InSY₂ (R3m) was studied in r2SCAN+rVV10, where its 450 nm reflectance equals 48 %, its 550 nm reflectance equals 50 %, its 633 nm reflectance equals 51 % and its 650 nm reflectance equals 51 %.

Within r2SCAN, NaLiPtF6 (P-31c) is found to have a r2SCAN-calculated gap in the absence of spin-orbit effects of 3.18 eV.